Formula & Symmetry & Case & measured & Functional & Remark & Ionization potential [eV] \\
\hline
Ba(ClO4)2·3H2O & P63/m & (10-12) surface, ending in O (out of OH2) over OH (out of ClO3H), ClO2 (out of ClO3H), O, 2 O, 2 H (out of OH2) and Cl, from the bulk band edges & - & HSE & - & 9.41 \\
Ba2Mn2OSe2F2 & I4/mmm & (001) surface, ending in half a plane of Se over Mn2O, from the bulk band edges & - & HSE & - & 6.24 \\
ZnSnSbAs & Cc, #9 & (001) surface, terminated by half a layer of SbAs, with ZnSn beneath, from the bulk band edges & - & HSE & - & 4.87 \\
CuAlGeSe4 & I-4 & (001) surface, ending in half a plane of Al over 2 Se, from the bulk band edges & - & r²SCAN & - & 5.72 \\
Zn$_{2}$Ge$_{3}$O$_{8}$ & P4$_{3}$32, #212 & (210) surface, O-terminated, with half a layer of Zn and Ge$_{2}$O$_{3}$ beneath, from the bulk band edges & - & r²SCAN & - & 7.72 \\
half-Heusler HfPdSn & F-43m & (110) surface, ending in HfPdSn over HfPdSn, from the bulk band edges & - & HSE & - & 4.51 \\
DyAgSe$_{2}$ (dysprosium silver selenide) & I4$_{1}$md, #109 & (100) surface, DyAgSe$_{2}$-terminated, with DyAgSe$_{2}$ beneath, from the bulk band edges & - & r²SCAN & 4f levels left out & 4.18 \\
YCu$_{2}$O$_{4}$ (yttrium copper oxide) & C2/c, #15 & (11$\bar{1}$) surface, O-terminated, with YO beneath, from the bulk band edges & - & r²SCAN & - & 4.92 \\
CuNbO3 & C2/m & (001) surface, ending in half a plane of Cu over O, from the bulk band edges & - & HSE & - & 6.43 \\
wurtzite InSb & - & (21$\bar{3}$0) surface, InSb-terminated, with InSb beneath, from the bulk band edges & InSb (F-43m): ionisation energy 4.8 eV (photoemission threshold) & r2SCAN+rVV10 & - & 4.63 \\
cinnabar (HgS) & - & (10$\bar{1}$2) surface, S-terminated, with Hg beneath, from the bulk band edges & HgS (phase not stated): ionisation energy 5.9 eV (photoelectric threshold) & HSE & - & 6.45 \\
Fe$_{2}$(SeO$_{4}$)$_{3}$ & P2$_{1}$/c, #14 & (10$\bar{1}$) surface, terminated by 3 O, with O, Se and O beneath, from the bulk band edges & - & r2SCAN+U & - & 10.09 \\